Calculations on Ba2LuInTe5 [Cmc21] with r2SCAN+rVV10 yield a mean atomic volume of 36 Å^3/atom.
With r2SCAN, we obtain for CsAg2PSe3S [Ama2] a theoretical density of 4.38 g/cm^3 and an atomisation energy per atom of 3.02 eV atom⁻¹.